Q: What does r²SCAN give for Hg2BrI (I4mm)?
A: The directionally averaged hole effective mass (harmonic mean) is 1.004 m_e.